Calculations on an Au substitutional on Ga (AuGa) in gallium mononitride (q = -2, without phonon-carrier scattering, orientational average) with r2SCAN + T-matrix and Boltzmann transport (remark: this method missed its lab check on dopants that give free carriers; the defect's scattering is probably a little low) yield a threshold defect concentration (lowering the lattice thermal conductivity at 300 K by 10%) of 1.6e+18 cm⁻³ and a threshold defect concentration (lowering the lattice thermal conductivity at 300 K by 50%) of 3.1e+19 cm⁻³.

Calculations on a Ce substitutional on Zn (CeZn) in zinc monoxide (q = +2, without phonon-carrier scattering, orientational average) with PBEsol (partly with r2SCAN force constants) + T-matrix and Boltzmann transport (remark: the same calculation in r2SCAN missed its lab check on dopants that give free carriers; the defect's scattering is probably a little low) yield a threshold defect concentration (lowering the lattice thermal conductivity at 300 K by 10%) of 4.5e+18 cm⁻³ and a threshold defect concentration (lowering the lattice thermal conductivity at 300 K by 50%) of 8.4e+19 cm⁻³.